Computed values

r2SCAN+rVV10 predicts that BaTeSe3 (#14) has an electronic density of states at the Fermi level N(EF) of 0.17 per eV per atom. DFT (r2SCAN) gives La2Cu3Zn (#69) a L* of 85, an a* coordinate in CIELAB color space of 4, a b* of 22 and a CIELAB chroma C* of 22. hybrid DFT (HSE06) gives CaMg(PO4)F (#15) a calculated Eg (direct) of 7.69 eV and a calculated fundamental gap including spin–orbit effects of 7.69 eV. DFT (r2SCAN) predicts that Ba3Ti2S7 (I4/mmm) has an electron DOS mass mde of 0.74 mₑ, an electron effective density of states (Nc) at room temperature of 1.6e+19 cm⁻³, an energy offset of the second conduction band from the first of 0.02 eV, a hole effective mass mp* of 0.96 mₑ, a mh* (DOS) of 2.2 mₑ and a hole effective density of states (Nv) at room temperature of 8.5e+19 cm⁻³. DFT (r2SCAN) gives Y11Cu4In9 (#65) an Y 4d partial density of states at the Fermi level per eV per Y atom of 0.90, a Cu 3d partial density of states at the Fermi level per eV per Cu atom of 0.098, an In 5s partial density of states at the Fermi level per eV per In atom of 0.029 and an In 5p partial density of states at the Fermi level per eV per In atom of 0.32. DFT (r2SCAN) gives CuAuGa2Se4 (#82) an electron DOS mass mde of 0.040 mₑ, an electron effective density of states (Nc) at room temperature of 2e+17 cm⁻³, an energy offset of the second conduction band from the first of 2.20 eV, a hole effective mass mp* of 0.63 mₑ, a mh* (DOS) of 0.87 mₑ and a hole effective density of states (Nv) at room temperature of 2e+19 cm⁻³. DFT (r2SCAN) predicts that Sn-119 Moessbauer spectrometry of ZnGaSn (#107) has an isomer shift at Sn nuclei (CaSnO3 or SnO2 standard) of 2.75 mm/s, a quadrupole splitting (QS) at the Sn site of -0.14 mm/s, a main component Vzz of the EFG tensor at Sn of 1.75 ×10²¹ V/m² and a Sn-site field-gradient asymmetry parameter of 0.00. DFT (r2SCAN) predicts that AgGa(SeO4)2 (P-3) has a mh (∥ ab) of 5.3 mₑ and a m*h,∥c of 21 mₑ. DFT (r2SCAN) predicts that Li3CeSb2 (P-3m1) has an average Bader volume of Li of 3.9 Å3, an average Bader volume of Ce of 23.8 Å3 and an average Bader volume of Sb of 50.8 Å3. DFT (r2SCAN) gives CuSc6Se3S2 (C2/m) an average Bader volume of Cu of 26.7 Å3, an average Bader volume of Sc of 11.3 Å3, an average Bader volume of Se of 28.8 Å3 and an average Bader volume of S of 25.5 Å3. DFT (r2SCAN) gives TlBa2BiO6 (#12) a hole mass along the b-axis of 0.48 mₑ, a m*h,∥c of 0.84 mₑ and an effective hole mass mh along the reciprocal axis a* of 3.5 mₑ. r2SCAN+rVV10 shifted to the HSE06 gap gives CaAg2GeSe4 (#23) a calculated onset energy in excess of the band gap Eg of 1.26 eV, a direct absorption onset at α = 10 μm⁻¹ of 2.66 eV, a direct absorption coefficient at 589 nm of 1.7 per μm and an ideal solar cell efficiency η (thickness L = 0.5 μm, direct absorption) of 8.4 %. DFT (r2SCAN) gives LaIr4B4 (#86) an average Bader volume of La of 19.3 Å3, an average Bader volume of Ir of 17.5 Å3 and an average Bader volume of B of 7.2 Å3. r2SCAN+rVV10 predicts that K2Sn(SH)6 (#148) has an electron DOS mass mde of 0.62 mₑ, an electron effective density of states (Nc) at room temperature of 1.2e+19 cm⁻³, an energy offset of the second conduction band from the first of 2.23 eV, a hole effective mass mp* of 2.3 mₑ, a mh* (DOS) of 5.7 mₑ and a hole effective density of states (Nv) at room temperature of 3.5e+20 cm⁻³. DFT (r2SCAN) predicts that Ca2AgZn7 (#115) has an average Bader volume of Ca of 14.6 Å3, an average Bader volume of Ag of 23.0 Å3 and an average Bader volume of Zn of 19.5 Å3. r2SCAN+rVV10 predicts that AgBiSnS4 (#74) has a CBM effective mass of 0.31 mₑ. DFT (r2SCAN) predicts that CaC2O4 (calcium oxalate) (#12) has an energy separation between the two highest valence bands of 0.36 eV. DFT (r2SCAN) gives La12Co6Sb (#204) a logarithmic volume derivative of the magnetic moment of 3.68 and a bulk modulus (K) of 38.3 GPa. DFT (r2SCAN) predicts that Sc3O4I (#63) has a shortest Sc–O bond length of 2.06 angstrom and a shortest Sc–I bond length of 3.16 angstrom. DFT (r2SCAN) gives TiCuZn (#189) a main component Vzz of the EFG tensor at Ti of -2.26 ×10²¹ V/m², a Ti-site field-gradient asymmetry parameter of 0.31, an unsigned quadrupole coupling constant (QCC) of Ti of 13.5 MHz, a position of the highest-frequency peak in the titanium NQR spectrum of 2.87 MHz, a main component Vzz of the EFG tensor at Zn of 2.51 ×10²¹ V/m² and a Zn-site field-gradient asymmetry parameter of 0.12. DFT (r2SCAN) gives MgAlON (#29) a pressure derivative of the band gap of 39.3 meV/GPa, a calculated derivative of the band gap with respect to ln V of -6.34 eV, a calculated derivative of the smallest direct gap with respect to ln V of -6.34 eV and a bulk modulus (K) of 161 GPa. r2SCAN+rVV10 gives BaScBi (I4/mmm) a mean Bader charge on barium atoms of 1.09 e, a mean Bader charge on scandium atoms of 0.86 e and a mean Bader charge on bismuth atoms of -1.95 e. DFT (r2SCAN) gives Mn2GaC (#160) an unscreened Drude plasma frequency ħω_p of 2.79 eV, a minimum unscreened plasma energy over polarizations of 2.34 eV, a lowest plasmon energy of 13.41 eV, a total solar absorptance of an opaque surface of 47 %, a luminous transmittance of a 10 nm thick film of 20 % and a spectral width of the indefinite-permittivity range of 0.00 eV. DFT (r2SCAN) predicts that FeCoRhIr (#47) has a Fe spin moment magnitude (with SOC) of 3.27 μ_B and a Co spin moment magnitude (with SOC) of 2.14 μ_B. DFT (r2SCAN) gives LaYGe2 (#38) a real part of the dielectric function at 633 nm of 9.1 and an imaginary part of the dielectric function at 633 nm of 15. r2SCAN+U+rVV10 shifted to the HSE06 gap predicts that Li2FeI4 (P-42m) has an ordinary-ray index of refraction at a wavelength of 589 nm of 1.97 and a real part of the refractive index for E ∥ c at 589 nm of 1.95. DFT (r2SCAN) predicts that TiNbSnN (#187) has a density of states at the Fermi level with spin-orbit coupling of 0.43 per eV per atom. DFT (r2SCAN) gives Ca5Pd2In (#140) a maximum ρλ over the transport axes of 55.9 ×10⁻¹⁶ Ω m². r2SCAN shifted to the HSE06 gap predicts that Rb3BiCd2O6 (#12) has a refractive index in the long-wavelength limit of 1.98, an electronic contribution to the dielectric constant of 3.91, an optical constant n at 589 nm of 2.05, an optical birefringence (λ → ∞) of 0.075, a birefringence (λ = 589 nm) of 0.083 and a direct absorption onset at α = 1 μm⁻¹ of 3.09 eV. hybrid DFT (HSE06) gives (NH4)2SO3·H2O (#14) a calculated Eg (direct) of 6.34 eV and a calculated fundamental gap including spin–orbit effects of 6.27 eV. DFT (r2SCAN) predicts that Ca3Cu2Si3 (#63) has a main component Vzz of the EFG tensor at Cu of 7.34 ×10²¹ V/m², a Cu-site field-gradient asymmetry parameter of 0.31, an unsigned quadrupole coupling constant (QCC) of Cu of 39.0 MHz and a position of the highest-frequency peak in the copper NQR spectrum of 19.8 MHz. r2SCAN+U gives CaZnMn(AsO4)2(OH)·H2O (#1) a CBM effective mass of 34.00 mₑ.